## Ba3Sb4 (Fdd2), (111) surface
r2SCAN+rVV10 results
surface energy: 0.50 J/m2

## tetragonal ordered Cd0.125Zn0.875SnAs2 (No. 82), (114) surface
DFT (r2SCAN) results
surface energy: 0.69 J/m2

## Mg6Pt (Cmcm), (101) surface
DFT (r2SCAN) results
surface energy: 0.93 J/m2

## pyrite-type PtP2 (Pa-3), (210) surface
DFT (r2SCAN) results
remark: may be polar
surface energy: 1.96 J/m2